Within the RPA on a reaction (on r²SCAN's orbitals), FeSbS in P21/c is found to have an energy required to release solid sulfur (RPA) of 1.18 eV per S atom.
P2S6Ti in Fdd2 was studied in the RPA on a reaction (on r²SCAN's orbitals), where its energy required to release solid sulfur (RPA) equals 0.38 eV per S atom.